Computed values

compound	space group	system	method	remark	formation energy E_f [eV]
Ga₅Al₂As₄Sb₃	P1, no. 1	neutral Sb_Al (next to 3 As and 1 Sb), relative to the pure elements, supercell of 42 atoms	r2SCAN meta-GGA	-	2.3
BaAlGe	P63/mmc	neutral Ba interstitial, 48-atom cell, from the pure elements	vdW-DF3-opt2	doubtful: it includes the strain energy of another functional's geometry	1.6
VW4O12	I4/mmm	neutral B interstitial, 34-atom cell, from the pure elements	r2SCAN meta-GGA	-	5.4
Hf₃Zr₂S₆Se₄	P3m1, no. 156	neutral v_Se (site 3 of 4), relative to the pure elements, supercell of 45 atoms	r²SCAN+D3(BJ)-ATM	doubtful: it includes the strain energy of another functional's geometry	3.3
SrPt₃Si₂	P6₃/mmc, no. 194	neutral v_Sr, relative to the pure elements, supercell of 36 atoms	r2SCAN meta-GGA	-	4.1
SnGeSi4N8	I-4	neutral Si interstitial, 56-atom cell, from the pure elements	revTPSS	doubtful: it includes the strain energy of another functional's geometry	5.3
ceria (CeO₂)	Fm3̄m, no. 225	neutral Oᵢ, 48-atom supercell, O-rich conditions	MACE-MPA-0+D3(BJ) (machine-learned potential)	-	1.7
Ti₃Ta₃C₄Si₂	P3̄m1, no. 164	neutral v_C (site 2 of 2), relative to the pure elements, supercell of 48 atoms	r²SCAN+rVV10	doubtful: it includes the strain energy of another functional's geometry	2.4
ordered Ba₀.₅Sr₂.₅Mg₂	P4/mmm, no. 123	neutral Srᵢ, relative to the pure elements, supercell of 40 atoms	MACE-MPA-0 (machine-learned potential)	-	1.9
ZnGa₂SSe₃	P1, no. 1	neutral v_Se (site 1 of 3), relative to the pure elements, supercell of 35 atoms	r2SCAN meta-GGA	-	2.8
Si₃CSn₂	Cm, no. 8	neutral v_C, relative to the pure elements, supercell of 36 atoms	HSE06 hybrid DFT	doubtful: it includes the strain energy of another functional's geometry	0.6
Cd2Zn5S7	R3m	neutral Zn vacancy (site 1 of 5), 42-atom cell, from the pure elements	optPBE-vdW	doubtful: it includes the strain energy of another functional's geometry	3.8
Y₂Au₃Al₄Sn	P4̄m2, no. 115	neutral v_Al (site 1 of 3), relative to the pure elements, supercell of 40 atoms	r²SCAN+SOC	-	2.4
WMo₂SnS₈	P3m1, no. 156	neutral v_S (site 3 of 8), relative to the pure elements, supercell of 36 atoms	HSE06 hybrid DFT	doubtful: it includes the strain energy of another functional's geometry	-1.0
LaAl4	I4/mmm	neutral Al vacancy (5-fold site), 25-atom cell, La-rich	BEEF-vdW	-	-0.1
ordered Ga₀.₇₅Al₀.₂₅Sb	Pm, no. 6	neutral v_Sb (site 4 of 4), relative to the pure elements, supercell of 32 atoms	PET-MAD-S 1.6+D3(BJ) (machine-learned potential)	-	3.6
CaPt4Au8	C2/m	neutral Au vacancy (next to 5 Au, 1 Ca and 4 Pt), 26-atom cell, from the pure elements	PET-OMAD-S (machine-learned potential)	-	0.8
InGa3Se4	-	neutral Ga vacancy (site 1 of 3) in a sheet, 32-atom cell, from the pure elements	GGA-PBEsol	-	1.9
Y₂PtZn₅	P2₁/m, no. 11	neutral Zn_Pt, relative to the pure elements, supercell of 32 atoms	GGA-PBEsol	-	1.3
Ca₆InO₈	Fm3̄m, no. 225	neutral Hᵢ, relative to the pure elements, supercell of 30 atoms	SevenNet-0 (machine-learned potential)	-	-2.5
TiRhCuAl	F-43m	neutral Al-on-Ti antisite, 32-atom cell, from the pure elements	r2SCAN meta-GGA	-	0.2
Ti₅In₃	P6₃/mcm, no. 193	neutral v_Ti (8-fold site), 32-atom supercell, In-rich conditions	GGA-PBEsol	-	1.5
VIr7	Fm-3m	neutral V-on-Ir antisite (next to 10 Ir and 2 V), 32-atom cell, Ir-rich	r²SCAN+D3(BJ)	-	1.1
HfTi₄MoN₆	C2/m, no. 12	neutral Oᵢ, relative to the pure elements, supercell of 36 atoms	r²SCAN+D3(BJ)	doubtful: it includes the strain energy of another functional's geometry	0.5
Mg₂Ga₂S₅	P3̄m1, no. 164	neutral S_Ga, relative to the pure elements, supercell of 36 atoms	r²SCAN+rVV10	doubtful: it includes the strain energy of another functional's geometry	3.9
Mg₃Au₁₂In	P4/mmm, no. 123	neutral Auᵢ, relative to the pure elements, supercell of 32 atoms	GGA-PBEsol	-	2.8
InGa₅Al₂P₈	Pm, no. 6	neutral v_Ga (site 3 of 5), relative to the pure elements, supercell of 32 atoms	DFT-LDA	doubtful: it includes the strain energy of another functional's geometry	4.3
Ge7S2SeTe4	Cm	neutral S-on-Ge antisite (site 7 of 7), 42-atom cell, from the pure elements	AM05	doubtful: it includes the strain energy of another functional's geometry	1.2
ordered In₀.₂₅Al₀.₇₅N	Amm2, no. 38	neutral v_N (next to 3 Al and 1 In), relative to the pure elements, supercell of 32 atoms	GGA-PBEsol	-	3.9
RhIn₆	P4/mmm, no. 123	neutral In_Rh, 28-atom supercell, Rh-rich conditions	GGA-PBEsol	-	1.7
V14WMo	Cmmm	neutral W-on-V antisite (site 2 of 6), 32-atom cell, from the pure elements	OFR2	doubtful: it includes the strain energy of another functional's geometry	-0.2
Mg₇Au₂In	I4/mmm, no. 139	neutral Mg_Au, relative to the pure elements, supercell of 50 atoms	GGA-PBEsol	-	2.4